* Th grain boundary diffusion along the Σ9 (114)[1-10] symmetric tilt boundary in fcc Ir: RPBE (remark: the same calculation in r2SCAN missed its lab check) ΔE for moving the solute from its most stable bulk Ir site to the segregation site (negative = downhill) -3.23 eV